Simulation summary

Formula, Functional, W-Si distance (new bond in the first product) [Å], W-Si Mayer bond order (new bond in the first product), Hirshfeld charge on the W in the first product [e], Si-N distance (new bond in the second product) [Å], Si-N Mayer bond order (new bond in the second product), Hirshfeld charge on the Si in the second product [e]
gas-phase silylation W((CH3)3CN)2(N(CH3)2)2 + Si2H6 → W((CH3)3CN)2(N(CH3)2)(SiH3) + SiH3N(CH3)2, ωB97X-D3(BJ), 2.54, 1.00, 0.50, 1.72, 1.11, 0.34